1. Al2GaAs3 [#36]: PBE+D3(BJ) (remark: doubtful: it includes the strain energy of another functional's geometry) mixing enthalpy with respect to P63mc GaAs and P63mc AlAs 2.952 meV atom⁻¹
2. AlGaAs2 [#8]: SCAN (remark: doubtful: it includes the strain energy of another functional's geometry) mixing enthalpy with respect to P63mc GaAs and P63mc AlAs 3.506 meV atom⁻¹
3. Al3GaAs4 [Cm]: LDA mixing enthalpy with respect to P63mc GaAs and P63mc AlAs 2.065 meV atom⁻¹
4. AlGa3As4 [#8]: PBEsol+D3 mixing enthalpy with respect to P63mc GaAs and P63mc AlAs 2.220 meV atom⁻¹